| Formula | Symmetry | System | Method | Result |
|---|---|---|---|---|
| CuLi5O4 | #12 | -1.5% (100) biaxial strain, out-of-plane dimension fixed | sX-LDA | calculated smallest direct gap 3.433 eV |
| Al3Ga4InN8 | #160 | - | HSE06 | calculated smallest direct gap 2.305 eV; m_h* (harmonic average over directions) 0.697 m0 |
| TlScS2 | #166 | - | HSE03 | calculated smallest direct gap 2.400 eV |
| In4CdP4Se | #160 | [1-100]–[11-20] shear strain: +3.6% | PBEsol | calculated smallest direct gap 0.302 eV |
| KRbMg3GeP4 | P2 | +1.2% uniaxial strain along [001] | mBJ | calculated smallest direct gap 2.102 eV |
| PbSrCs2Cl6 | #225 | in the unit cell of Cs2SrCdCl6 | DD-RSH-CAM | calculated smallest direct gap 6.499 eV |
| Cu2BaGeS3Se | #1 | +2% (100) biaxial strain, out-of-plane dimension fixed | HSE06 | calculated smallest direct gap 2.026 eV |
| LiRbTe | F-43m | - | r2SCAN+rVV10 | calculated smallest direct gap 2.559 eV |
| Y2ScInN4 | Pmm2 | - | PBE0-1/3 | calculated smallest direct gap 3.233 eV |
| RuHfI6 | #162 | (0001)-plane biaxial strain: -1.5% | HSE06+D3 | calculated smallest direct gap 2.599 eV; strain energy E_s 0.966 meV/atom; average in-plane stress (tensile positive) -0.237 GPa |
| GaNaS2 | #164 | - | GW (G0W0@HSE06) | calculated smallest direct gap 3.608 eV |
| Cd2SSe | #115 | +4.5% (110) biaxial strain, out-of-plane dimension fixed | r2SCAN | calculated smallest direct gap 0.937 eV |
| Mg3BN3 (magnesium boron nitride) | #123 | external pressure of 4 GPa | r2SCAN | calculated smallest direct gap 0.822 eV |
| SnGeSiO6 | #149 | (0001)-plane biaxial strain: -1.5% | r2SCAN | calculated smallest direct gap 3.525 eV |
| Zn2MgTe3 | #156 | in the unit cell of MgCd2Te3 | HSE06 | calculated smallest direct gap 1.679 eV |
| TiCdLiNaO4 | #82 | (001)-plane biaxial strain: +3% | LMBJ | calculated smallest direct gap 5.737 eV |